DFT results

| Compound | Symmetry | System | Theory | Remark | Theoretical band gap [eV] |
|---|---|---|---|---|---|
| TaNbZn6 | Pmm2, #25 | - | DFT-HSE06 | - | 0.00 |
| NaLiRu2O6 | C2, #5 | - | TPSS | - | 0.00 |
| In3BAs2Sb2 | Cm | (010) surface, 10.5 Å film | DFT-r2SCAN | - | 0.88 |
| MgIr4 | - | slab model of the (110) surface, about 13 Å thick ({210} on the underlying cubic axes), with Ru for the outermost Ir | DFT-r2SCAN | - | 0.00 |
| CoPd4 | C2/m, #12 | - | DFT-HSE06 | - | 0.00 |
| Y2Se2Te | Immm, #71 | - | HSE12 | - | 2.49 |
| ScPdAu4 | C2/m, #12 | (010) face, 17.3 Å film | DFT-r2SCAN | - | 0.00 |
| CoRuP2 | P21/m, #11 | - | DFT-HSE06 | - | 0.00 |
| LiFeSn2O6 | C2/c, #15 | (001) face, 5.5 Å film | DFT-r2SCAN | not the ground state | 1.71 |
| Li4OBr2 | Fmmm, #69 | - | DFT-HSE06 | - | 6.06 |
| Ti3Ru | P4/mmm, #123 | (110) face, 6.4 Å film | DFT-r2SCAN | - | 0.00 |
| UWN4 | P4/mmm | - | HSEsol | - | 0.00 |
| PtPdV6Si4 | Pm | - | DFT-PBEsol | - | 0.00 |
| La3Al3Si | Imm2 | (010) surface, 11.0 Å film | DFT (LDA) | - | 0.00 |
| SnPtS2Se2 | Cm | sheet, 2 layers | HISS | - | 1.58 |
| CaScTiPt2 | I-4m2, #119 | (100) face, 8.7 Å film | HISS | - | 0.00 |